DFT results

Crystal; Case; Theory; Remark; ⁶⁷Zn quadrupolar coupling constant C_Q [MHz]
amorphous InGaZnO4 (cooled at 270 K/ps); Zn atom (bonded to 4 O at 1.89 to 2.11 Å) (the 3rd highest in coupling of 3 such), defect-free, quenched sample 8; HSE06 on r2SCAN geometries; "such values missed their lab check; a learned potential made the glass"; -30.6